Computed values

| crystal | space group | system | functional | result |
|---|---|---|---|---|
| MgGd$_{2}$BaO$_{5}$ | Immm, orthorhombic | neutral V$_{\mathrm{Gd}}$ center, Gd-rich | r2SCAN meta-GGA | formation energy 11.77 eV |
| Ga$_{2}$Co$_{15}$Ce$_{2}$ | R-3m, rhombohedral | (10-14)-oriented surface | r2SCAN meta-GGA | surface energy 2.01 J/m² |